{"formula": "clean InP(110) slab", "case": "etch step *InCl + Cl2(g) → *InCl-Cl + Cl (on 1 P), where Cl is shared with In (Cl2 splitting its Cl-Cl bond; once the site has reacted with 1 Cl2), A = 1.47 nm² per surface cell", "xc": "r2SCAN+rVV10", "bond length of the newly formed In–Cl bond in the product state [angstrom]": 2.55}